Formula  Method  Work of separation [J/m²]  Shortest distance across [Å]  Interface dipole [eV]
HfSiO4(110) covered by MnF2(101)  r2SCAN+rVV10  1.21  2.00  -0.626